| Compound | Theory | Remark | Segregation energy from its most stable site in bulk Ir (negative if bound) [eV] |
|---|---|---|---|
| diffusion of Si along the fcc Ir Σ5 (310)[001] symmetric tilt GB | GGA-PBEsol | the same calculation in r2SCAN missed its lab check | -0.89 |